DFT results

| crystal | method | remark | log10 of the forward rate constant in s⁻¹ (200 °C) | log10 of the forward rate constant in s⁻¹ (300 °C) | log10 of the forward rate constant in s⁻¹ (400 °C) | log10 of the backward rate constant in s⁻¹ (300 °C, per site at unit coverages) | log10 of the reaction probability per collision from the gas (300 °C) |
|---|---|---|---|---|---|---|---|
| N$_{2}$H$_{4}$(a) → 2 NH$_{2}$(a) over Ru(10$\bar{1}$5) | harmonic transition-state theory on rev-vdW-DF2 | this method missed its lab check on barriers | 10.9 | 11.3 | 11.7 | -10.9 | 0.0 |